Calculated properties

Task: estimate the r2SCAN result for Ca2Sb in P4/nmm (on the lattice of Y2Sb).
Answer: average nearest-neighbor distance 3.169 Å and mean distance between the Ca site and its first-shell neighbors 3.200 Å

Task: estimate the r2SCAN+D3(BJ) result for rhombohedral MoNb3S8 in R3m, no. 160 (+1.5% biaxial strain in the (0001) plane).
Answer: average DOS within approximately ±0.4 eV of the Fermi level 0.623 states/eV per atom, E(ε) − E(0) 6.842 meV per atom and mean in-plane stress σ_∥ (positive = tensile) 3.711 GPa